Computed values

crystal & space group & case & method & remark & result \\
\hline
Pt$_4$Au & #87 & (110) face, 13.3 Å slab & optPBE-vdW & - & work function 5.52 eV \\
Zr3TiIn3Se8 & R-3m & neutral Zr vacancy, 30-atom cell, from the pure elements & r2SCAN & doubtful: it includes the strain energy of another functional's geometry & E$_f$ 1.93 eV \\